| Formula | Symmetry | Case | Theory | Remark | Result |
|---|---|---|---|---|---|
| otherwise H-covered Si(110) | - | gain peak (mostly the symmetric C-H stretch of CH3 bonded to Si) in the infrared difference spectrum (after less before, reacting groups only, field normal to the surface, 20 cm-1 line width) of the step SiH3CH3(g) → SiH2CH3* + H* (at two bonded surface atoms (bare Ge and bare Ge)), 1.3 nm² cell | r2SCAN+rVV10 | not checked against measurements; the product may have lower forms | ΔIIR gained per cell (equal-height single line) 1.8 km/mol |
| the reaction MoOCl4* → MoCl4* + O* on Si-terminated Mo3Si(110) precovered with 14.8 H per nm² | - | 1.35 nm² cell | optB88-vdW//rev-vdW-DF2 | the same calculation in rev-vdW-DF2 missed its lab check on clean surfaces' barriers; the saddle has no imaginary mode on a rigid slab; the layer rearranges into a higher form than its reference, and a lower one may exist; any barrier to entering the layer is left out; the saddle is mainly another motion than the bond's breaking | transition-state energy relative to the gas-phase reactant -2.21 eV |
| cubic yttrium oxide | - | Al_{Y} center, charge +1, spin 1/2, on the Y site with 6 O at a mean 2.28 Å, about C1 symmetry, nucleus: O with 1 Al at 1.88 Å and 3 Y at 2.40 to 2.54 Å, 2.96 Å from the atom with the most spin | r2SCAN on HSE06 geometries | in a test radical the isotropic part was over 25% off the all-electron value | ¹⁷O Fermi contact term -4.98 MHz; A_dip(¹⁷O) (A∥ = A_iso + 2A_dip) -7.52 MHz |
| ScAl | Pm-3m | Ti diffusing by the vacancy mechanism, on Al's site, paired with a vacancy of Al | PBEsol on r2SCAN geometries | the same calculation in r2SCAN missed its lab check; the whole cell distorts, so it may depend on the cell's size; an upper bound | Q at fixed vacancy concentration 2.83 eV |
| RuCl2(CO) adsorbed on Al/Ru-terminated RuAl(110) | - | - | r2SCAN+rVV10//rev-vdW-DF2 | the same calculation in rev-vdW-DF2 missed its lab check; the slab's lower magnetic state isn't used | energy of formation from Ru(s), CH4(g), H2O(g), HCl(g) and H2(g) -0.76 eV |
| SiF4 adsorbed on the clean In0.5Ga0.5As(110) surface | - | coverage 0.69 per nm², intact | r2SCAN+rVV10 | the alloy is an ordered stand-in | substrate deformation energy E_def,sub 0.01 eV; distortion energy of the adsorbate, E_dist,ads 0.01 eV; adsorbate-surface interaction energy relative to the deformed fragments -0.44 eV; adsorption energy contribution from nonlocal vdW correlation -0.20 eV; change in zero-point energy upon adsorption 0.01 eV; highest adsorbate harmonic frequency 1030 cm-1 |
| amorphous In-Ga-Zn oxide (In:Ga:Zn = 1:4:1) | - | O atom (bonded to 1 In and 2 Ga; 3.92 Å from the defect) at an O vacancy holding one H (charge +1; as H on metal; the missing O was bonded to 1 In and 3 Ga; nearest metals Ga at 1.9 Å, Ga at 2.1 Å, Ga at 2.5 Å, In at 2.5 Å and Ga at 3.2 Å) | r²SCAN | such values missed their lab check; a learned potential made the glass | ¹⁷O C_Q 4.08 MHz; asymmetry parameter η of the electric field gradient tensor 0.75 |
| NH2O⁻-mediated Ge–Si bond scission in the SiGe model cluster GeH2(OH)-SiH3 in water | - | 3 further explicit waters, etchant at 1 mol/L, associative path | PBE0-D3(BJ)/SMD//B3LYP-D4 | this method missed its lab check; the change with temperature is unreliable; ωB97M-V's barriers for Ge and SiGe are far above those from measured etch rates | log10 of the Eyring rate constant per bond (s⁻¹) at 80 °C and 1 M etchant -1.2 |
| gas-phase reaction VCl3(OH) → VCl3 + OH | - | - | a collision-limit estimate on CCSD(T)//PBE0-D3(BJ) | not checked against measurements; the program warned about an electronic state | log10 of the upper-bound first-order rate constant (s⁻¹) in the high-pressure limit at 200 °C -21.8; log10 of the upper-bound first-order rate constant (s⁻¹) in the high-pressure limit at 300 °C -15.0; log10 of the upper-bound first-order rate constant (s⁻¹) in the high-pressure limit at 400 °C -10.2 |
| the aqueous cleavage of the Si-N bond of Si(NH2)2(OH)-NH2 (a cluster model of silicon nitride) by H3PO4 with H3O⁺ | - | 3 further explicit waters, etchant at 1 mol/L, its parts already together, associative path | r2SCAN-D4/SMD//B3LYP-D4 | this method missed its lab check; the change with temperature is unreliable; ωB97M-V's Si-N barriers are far below those from measured etch rates | log10 of the per-bond transition state theory rate in s⁻¹ at 80 °C with 1 M preformed etchant complex 6.8; log10 of the per-bond transition state theory rate in s⁻¹ at 160 °C with 1 M preformed etchant complex 8.2 |
| a single W adatom on Ta(110) with Cr in a quarter of its top layer | - | - | r2SCAN+rVV10 | this method missed its lab check on metal adatoms; the added element's arrangement is assumed | E_ads (vs. isolated atom, negative = bound) -6.720 eV |
| amorphous gallium zinc oxide with an atomic Ga:Zn ratio of 1:1 | - | O atom (bonded to 1 Ga and 2 Zn; 3.24 Å from the defect) at an O vacancy holding one H (charge +1; as H on metal; the missing O was bonded to 1 Ga and 3 Zn; nearest metals Ga at 1.9 Å, Zn at 2.1 Å, Zn at 2.7 Å, Ga at 2.8 Å and Zn at 3.1 Å) | LAK on r2SCAN geometries | such values missed their lab check; a learned potential made the glass | ¹⁷O C_Q 5.11 MHz |
| bare CoSi2(111), ending in a Si-Co-Si trilayer | - | Cl atom (in Cl5W; bonded to W, and to Si of the surface; one of 2 alike) of reacted WCl6 (split into Cl5W (on Co and Si) and Cl (on Si)), coverage 0.91 per nm² | r2SCAN+rVV10 | other products may be lower | bond length d(Cl-W) 2.57 Å; Cl(adsorbate)-Si(surface) bond distance 2.16 Å; Δz above the uppermost heavy atom of the adsorbate-free surface 2.1 Å |
| diamond-cubic Ge | Fd-3m | S on Ge's site, at the measured lattice, charge 0, C3v symmetry | RPBE | the structure may be metastable in r2SCAN; may depend on the cell's size and k-points | mean separation of the defect's sulfur atom from 3 neighbouring germanium atoms 2.403 Å |
| rutile titanium dioxide | - | Mg_{Ti}–H_{i} complex, charge 0, spin 1/2, about C1 symmetry, nucleus: O with 3 Ti at 1.92 to 2.01 Å, 2.69 Å from the atom with the most spin | DD-PBE0 on HSE06 geometries | this charge is never the stable one | ¹⁷O Fermi contact term -3.63 MHz; A_dip(¹⁷O) (A∥ = A_iso + 2A_dip) -5.33 MHz; ¹⁷O nuclear quadrupole coupling e²Qq/h 1.45 MHz; site spin magnetisation (Voronoi-cell integration) 0.030 electrons |
| the gas-phase ligand exchange CuI + SiCl4 → CuCl + SiCl3I | - | - | PBE0-D3(BJ)//ωB97X-D3(BJ) | not checked against measurements | reaction enthalpy ΔHr (298 K) 61.4 kJ mol⁻¹ |
| fluorinated (10-10) facet of wurtzite-phase ZnO carrying 11.9 F per square nanometre | - | ligand transfer F* + SiF2Cl2 → Cl* + SiF3Cl, which hands Cl to a top Zn atom (originally bonded to 4 F and 1 O), 1.34 nm² cell | transition-state theory on ωB97M-V//r2SCAN+rVV10 | r2SCAN+rVV10 missed its lab check on barriers; the surface is metastable, as it has a lower form | log10 of the reaction rate per free site (s⁻¹) from the gas at 1 Torr and 150 °C 0.3; log10 of the reaction rate per free site (s⁻¹) from the gas at 1 Torr and 250 °C 0.3; log10 of the reaction rate per free site (s⁻¹) from the gas at 1 Torr and 350 °C 0.4; log10 of the unimolecular rate constant in s⁻¹ at 150 °C, adsorbed state to transition state 6.7; log10 of the unimolecular rate constant in s⁻¹ at 250 °C, adsorbed state to transition state 7.6; log10 of the unimolecular rate constant in s⁻¹ at 350 °C, adsorbed state to transition state 8.3 |
| cubic diamond (carbon) | - | Pt_{C} center, net spin 0 μB at charge +2 and 1 μB at charge +1 | HSE06 | such values missed their lab check | emission bandwidth at 0 K for electron capture by a center of charge +2 0.20 eV; emission FWHM at 0 K for hole capture in charge state +1 0.21 eV |
| interstitial H near the interface of amorphous La2O3 on amorphous SiO2 | - | 1.6 Å into the amorphous La2O3 from interface 2, bonded to 1 La + 1 O at charge +1, bonded to 4 La at charge -1 | HISS | one site in one model; a metastable level in HSE06; includes a wider rearrangement of the stack; the H stays a proton, with its electrons on the stack's own atoms; not converged with the cell's size; its depth differs with its charge; the same calculation in HSE06 missed its lab check | defect level (0/-1) above EV of a-La2O3 2.75 eV |
| amorphous indium gallium oxide with an atomic In:Ga ratio of 2:1 | - | In atom (bonded to 6 O at 2.09 to 2.34 Å), defect-free, quenched sample 7 | r²SCAN | such values missed their lab check, which had only other elements; a learned potential made the glass | QCC C_Q for In-115 -200 MHz; asymmetry parameter η of the electric field gradient tensor 0.58 |
| corundum (alumina) | - | C_{Al} center, net spin 2 μB at charge +3 and 1 μB at charge +2 | DD-r2SCAN | such barriers missed their lab check, and real ones can be far lower | classical hole-capture energy barrier from the crossing of the configuration-coordinate curves, initial charge +2 0.01 eV; ΔEb for h⁺ capture (Marcus), initial charge state +2 0.01 eV |
| monoclinic gallium oxide | - | Nb_{Ga} center, octahedral Ga site, charge +1, 1 unpaired electron, no free-carrier scattering, 1e20 defects/cm³ | r2SCAN + T-matrix and Boltzmann transport | this method missed its lab check on dopants that give free carriers; the defect's scattering is probably a little low; leaves out scattering by the defect's spin or reorientation; the longest shear waves are probably too slow | defect contribution to the mean phonon scattering rate at 1 THz 0.11 ns⁻¹ |
| HBr on Al/Sc-terminated Al3Sc(111) with 8.6 preadsorbed Br atoms/nm² | - | 1.16 nm² cell | rev-vdW-DF2 | - | adsorbate Br–H bond length 1.44 Å |
| amorphous indium zinc oxide with an atomic In:Zn ratio of 1:2 | - | O atom (neighbours Zn at 1.95 Å (which has 5 O), Zn at 1.97 Å (4 O), Zn at 2.00 Å (5 O), In at 2.14 Å (6 O); 3.02 Å from the defect) at an O vacancy with one H 2.7 Å away (charge 0; as H on metal; the missing O was bonded to 1 In and 3 Zn; the metals nearest to the vacant site are Zn at 1.8 Å, Zn at 1.9 Å, Zn at 1.9 Å, In at 2.6 Å and In at 2.9 Å) | LAK on r2SCAN geometries | not checked against measurements; a learned potential made the glass; it may ionize in a larger cell; this form is never the stable one in HSE06 | ¹⁷O Fermi contact term -32.4 MHz; ¹⁷O hyperfine principal value (smallest in magnitude) -25.9 MHz; intermediate-magnitude principal value of the ¹⁷O hyperfine tensor -26.0 MHz; principal ¹⁷O HFCC (largest in magnitude) -45.4 MHz |